Computed values

Compound; Symmetry; Functional; Total magnetic moment per atom [μB per atom]
CsVI3; P63/mmc; HSE06+D3; 0.00
RbBrCl; I4/mmm; r2SCAN+rVV10; 0.00
CaFe₂O₆; P-31m; r2SCAN+U; 0.00
CdBrF; Imma; DFT-r2SCAN; 0.00
Pt₂ZnAl; I4/mmm; DFT-r2SCAN; 0.00
double perovskite Cs₂TlAgBr₆; -; r2SCAN+rVV10; 0.00
NaBiCu₂O₄; Fmm2; DFT-r2SCAN; 0.00
Cs₂Ge₅; P6₃/mmc; DFT-r2SCAN; 0.00